Simulation summary

crystal, symmetry, functional, remark, electron effective mass [electron masses]
monoclinic Al₂Ga₂P₃Sb, C2, HSE06, doubtful, 0.29